First-principles data

SnBe2SiP4 [I-4]
functional: hybrid DFT (HSE06)
ΔEf: -0.36 eV atom⁻¹

Y13Li3O10N6 [P4/mmm]
functional: DFT (r2SCAN)
ΔEf: -2.70 eV atom⁻¹

Bi2O2ICl [P4mm]
functional: r²SCAN+rVV10
ΔEf: -1.29 eV atom⁻¹

BeBaTe2 [C2/c]
functional: DFT (r2SCAN)
ΔEf: -1.17 eV atom⁻¹

Ta3C2N [P63/mmc]
functional: DFT (r2SCAN)
ΔEf: -0.89 eV atom⁻¹

AlOsP [Aea2]
functional: r²SCAN+rVV10
ΔEf: -0.45 eV atom⁻¹

RuCo3 [P-6m2]
functional: DFT (r2SCAN)
ΔEf: 0.15 eV atom⁻¹

TlAsS2 [Cc]
functional: DFT (r2SCAN)
ΔEf: -0.29 eV atom⁻¹

Sn2Pb3 [Cmcm]
functional: DFT-PBEsol
ΔEf: 0.03 eV atom⁻¹

bismuth oxyfluoride [Pnma]
functional: r²SCAN+D4
ΔEf: -1.98 eV atom⁻¹

Bi2Al9CaSb7Te [R3m]
functional: r²SCANh
ΔEf: -0.38 eV atom⁻¹

Ba4NaGe2ON5 [P-1]
functional: DFT (r2SCAN)
ΔEf: -0.94 eV atom⁻¹

BeSiB2P4 [I-4]
functional: DFT (r2SCAN)
ΔEf: -0.38 eV atom⁻¹

Zr12CrAlN16 [P4/mmm]
functional: DFT (r2SCAN)
ΔEf: -1.77 eV atom⁻¹

ZnHgTe2 [I-42d]
functional: hybrid DFT (HSE06)
ΔEf: -0.45 eV atom⁻¹

Li3B3Te2O12 [Ia-3d]
functional: DFT (r2SCAN)
ΔEf: -1.86 eV atom⁻¹